First-principles data

We ran v2-sregTM on In₄BAs₄Sb (R3m) and found that its density of states N(E) averaged over approximately EF ± 0.2 eV is 0.064 states/eV per atom.